DFT results

## Na3N [P6/mmm]
r²SCAN results
λ_dip (reflectance): 530 nm
reflectivity at the dip: 22 %

## tetragonal ordered CaGa0.8Al0.2 [P4/mmm, #123]
r²SCAN results
λ_dip (reflectance): 500 nm
reflectivity at the dip: 47 %

## monoclinic CoRh2Te6 [C2/m, #12]
r²SCAN+rVV10 results
λ_dip (reflectance): 690 nm
reflectivity at the dip: 52 %

## rhombohedral Hf8C5N3 [R-3m, #166]
r²SCAN results
λ_dip (reflectance): 550 nm
reflectivity at the dip: 21 %

## tetragonal BaRuSn3 [I4mm, #107]
r²SCAN results
λ_dip (reflectance): 440 nm
reflectivity at the dip: 41 %

## tetragonal Ni3PdAl4 [P4/mmm, #123]
r²SCAN results
λ_dip (reflectance): 580 nm
reflectivity at the dip: 29 %

## tetragonal Y2TiIr4Ge3 [P-4m2, #115]
r²SCAN results
λ_dip (reflectance): 610 nm
reflectivity at the dip: 44 %

## NbIn [I4/mmm]
r²SCAN results
λ_dip (reflectance): 520 nm
reflectivity at the dip: 52 %